* bare Co(0001) as against amorphous SiO2 with 4.1 × 10¹⁴ OH/cm², initial uptake of MoCl5 after the inhibitor acetylacetone (enol) (100 Pa; a full layer wherever it stays), precursor partial pressure 10 Pa: transition-state theory on rev-vdW-DF2//r2SCAN+rVV10 (no better than guessing on published processes) (remark: this method missed its lab check on sticking probabilities; first steps on ideal surfaces, not a film's selectivity; one patch of a glass that a learned potential made; the limits are for a further step that takes 1 s or no time; the slab has a lower form; this approach missed its lab check on selectivity; uptake on Co(0001) is rough; uptake on SiO2 may be too low) lower bound on the orders of magnitude by which uptake is faster on Co(0001) than on SiO2 at 250 °C -6.4, lower bound on the orders of magnitude by which uptake is faster on Co(0001) than on SiO2 at 400 °C -7.6, upper estimate of log10 of the uptake rate on Co(0001) relative to SiO2 at 250 °C 1.7, upper estimate of log10 of the uptake rate on Co(0001) relative to SiO2 at 400 °C 1.4